Task: estimate the r2SCAN result for tin-119 Mössbauer spectra of Cu1 S4 Sn1 Ti1 [Imma, orthorhombic].
Answer: Sn IS vs. CaSnO3 or SnO2 1.96 mm/s, quadrupolar splitting for Sn 0.09 mm/s, EFG V_zz (Sn) -1.11 ×10²¹ V/m² and EFG asymmetry parameter η at the Sn site 0.44